Within OFR2, Ni replacing Al (site 2 of 7) in Al₁₁Hf₅ (P4mm, no. 99) (1/22 substitution) (remark: doubtful: it includes the strain energy of another functional's geometry) is found to have a substitution energy of -0.16 eV.

Within HISS, Ca₂RaAs₂(112̄0) (P3̄m1, no. 164) (7.3 Å thick film) is found to have a calculated smallest direct gap of 1.389 eV.

Within r²SCAN+rVV10+SOC, Hf replacing Ta (site 1 of 3) in Nb₅Ta₃C₄ (P3m1, no. 156) (1/12 substitution) is found to have a density of states within about 0.4 eV of the Fermi level of 0.340 states/eV per atom.

Within r²SCAN+rVV10, Cr₂W (P6₃/mmc, no. 194) is found to have a volume of 12.8 Å³/atom.

CoNiAgSb4 (C2/m) was studied in r2SCAN, where its density of states within about 0.4 eV of the Fermi level equals 0.492 states/eV per atom.

Sn₂Pb₄Te₃Se₃ (C2/m, no. 12) was studied in r2SCAN, where its volume equals 31.3 Å³/atom.

Within HSE06, As replacing Ge in a sheet of GeSbTe₃ (25% As substitution) (remark: doubtful) is found to have a density of states within about 0.4 eV of the Fermi level of 0.360 states/eV per atom.

A (010) film of Ni₂V₄P₃ (~10 Å thick ({10-10} of the parent hexagonal lattice), outermost V replaced by Ta) was studied in r2SCAN, where its work function equals 3.99 eV.

Ti replacing Hf (site 2 of 2) in NbHf₅N₆ (R32, no. 155) (1/20 substitution) was studied in HSE06 (remark: doubtful: it includes the strain energy of another functional's geometry), where its substitution energy equals 0.32 eV.

Within MS-PBEl, IrFeTiHf(110) (F4̄3m, no. 216) (4.4 Å thick film) (remark: doubtful) is found to have a work function of 3.99 eV.

Within PBEsol, PbThI₂Br₄ (Cc, no. 9) is found to have a mean electronic relative permittivity of 4.829 and a long-wavelength refractive index (mean over directions) of 2.197.

Ag₅Pt₂Ni (Cmmm, no. 65) was studied in r2SCAN, where its net magnetic moment equals 0.13 μB/atom.

Within PBEsol, In₂ZnBa₅ (Pbam, no. 55) is found to have a volume of 38.8 Å³/atom.

Within PBEsol, ZrSi₂O₆ (C2/c, no. 15) is found to have a lowest optical phonon at the zone centre (negative if imaginary) of 88.40 cm⁻¹.

The (100) surface of Pb3Sn2Se2Te3 (C2/m) (12.8 Å film) was studied in PBEsol, where its calculated band gap equals 0.17 eV.

WNbSe₄ (Pmma, no. 51) was studied in rVV10, where its volume equals 22.1 Å³/atom.